Calculated properties

Calculations on a Ga atom (bonded to 5 O; 2.74 Å from the defect) at interstitial H (charge +1; as a hydroxyl; nearest metals In at 2.3 Å, Zn at 2.4 Å, Zn at 2.4 Å, Ga at 2.7 Å and In at 2.8 Å) in InGaZnO4 (amorphous, quench rate = 3 K/ps) with r²SCAN (remark: such values missed their lab check; a learned potential made the glass; includes a lasting rearrangement of the glass) yield a ⁷¹Ga QCC (C_Q) of -7.1 MHz and an electric field gradient asymmetry parameter of 0.21.